DFT results

NiPd, (112̄0) thin film, thickness ≈ 8 Å, Pt substituted for the outermost Pd | HSE03 | net spin moment 0.69 μ_B/atom
(010)-oriented Ga surface (Cmcm), 4.0-Å-thick slab | TM (remark: doubtful) | average DOS within approximately ±0.2 eV of the Fermi level 0.663 states/eV per atom
Th3Pt4 (R-3), neutral Pt vacancy (site 3 of 3), 28-atom cell | DFT-LDA | average DOS within approximately ±0.4 eV of the Fermi level 0.727 states/eV per atom
AsO₆Sr₂Y (R3̄), neutral interstitial lithium atom (Liᵢ), 30-atom simulation cell | AK13 | total magnetization of the cell 1.011 Bohr magnetons | maximum site-projected spin moment 0.298 Bohr magnetons
(100)-oriented B₃Hf₂ surface (Cmcm), 5.2-Å-thick slab | HSEsol | WF 4.74 eV
(001)-oriented Nb₄Pt surface (C2/m), 8.2-Å-thick slab | DFT (r2SCAN) | WF 3.70 eV
AuTiZn₂ (Fm3̄m) | DFT (PBEsol) (remark: without LO-TO splitting) | highest optical phonon frequency at Γ 242 cm⁻¹
BaCoNiP₂, (100) thin film, thickness ≈ 8 Å, Sr substituted for the outermost Ba | hybrid DFT (HSE06) | calculated electronic band gap 0.00 eV
Mo₃NiRu₂ (P6̄m2) | MACE-MPA-0 (machine-learned potential) | C44 63.54 GPa | Poisson's ratio (Hill) 0.380 | longitudinal sound speed in the polycrystalline material 5.925 km s⁻¹ | S-wave velocity of the polycrystalline material 2.607 km s⁻¹ | elastic Debye temperature θD 360.1 K
Nb₃Ru (P4/mmm), neutral ruthenium monovacancy (VRu), 32-atom simulation cell | hybrid DFT (HSE06) | average DOS within approximately ±0.4 eV of the Fermi level 0.554 states/eV per atom
K₂LaO₆Ru (Fm3̄m), neutral potassium monovacancy (VK), 30-atom simulation cell | optB86b-vdW | average DOS within approximately ±0.4 eV of the Fermi level 0.467 states/eV per atom
AlBiF₆ (R3̄), germanium at the bismuth position (GeBi), site fraction 1/4 | DFT (r2SCAN) | substitution energy 2.29 eV
Y3CBi (P4/mbm) | PET-OMAD-S (machine-learned potential) (remark: doubtful) | compression modulus 77 GPa
(010)-oriented CuMoO₄-III surface (P1̄), 9.7-Å-thick slab | DFT (r2SCAN) (remark: not the ground state; doubtful: two programs disagree under PBEsol) | net spin moment 0.17 μ_B/atom
ordered Mg₀.₇₅Zn₀.₂₅Ga (P1̄), neutral magnesium-on-gallium antisite defect (MgGa), 32-atom simulation cell | DFT (r2SCAN) | mean radial displacement of the defect's first coordination shell (positive outward) 0.114 Å | max. displacement of host atoms 0.567 Å
InMn₇N₂ (P4/mmm), neutral nitrogen monovacancy (VN), 40-atom supercell, referenced to the pure elements | MACE-MPA-0 (machine-learned potential) | formation enthalpy 1.61 eV
Ir3Co (R-3m), (11-20) surface, 4.0 Å film | BEEF-vdW | net spin moment 0.40 μ_B/atom
CdSnO2 (P1), neutral O vacancy (next to 3 Cd and 1 Sn), 24-atom cell, from the pure elements | DFT-LDA (remark: doubtful: it includes the strain energy of another functional's geometry) | formation enthalpy 3.93 eV
As₂STe₂ (R3̄m), two-dimensional (2D) nanosheet, 3L | HSE12s | CBM effective mass 0.09 m0
AlB2-type B₂Sc, chlorine at the boron position (ClB), site fraction 1/16 | r²SCAN+SOC | average DOS within approximately ±0.4 eV of the Fermi level 0.237 states/eV per atom
Ir3Te2 (R32) | PET-OMAD-S (machine-learned potential) | mean atomic volume 19.9 Å^3/atom
AuInTe₃Zr (P1̄), mercury at the indium position (HgIn), site fraction 1/6 | hybrid DFT (HSE06) | calculated highest occupied to lowest unoccupied eigenvalue gap 0.000 eV
CaCu₂Zn₃ (P6/mmm), neutral zinc-on-copper antisite defect (ZnCu), 36-atom supercell, referenced to the pure elements | DFT (PBEsol) | formation enthalpy -0.07 eV
ordered Ta₀.₂₅Nb₀.₇₅NO (Cm) | MACE-MPA-0 (machine-learned potential) | shear modulus (VRH average) 56.93 GPa | Young's modulus (Voigt–Reuss–Hill average) 155.4 GPa | maximum zone-centre vibrational frequency of the computational cell 880.6 cm⁻¹ | mixing enthalpy with respect to C2/m TaNO and C2/m NbNO -2.497 meV/atom | Poisson's ratio (Hill) 0.365 | longitudinal sound speed in the polycrystalline material 6.852 km s⁻¹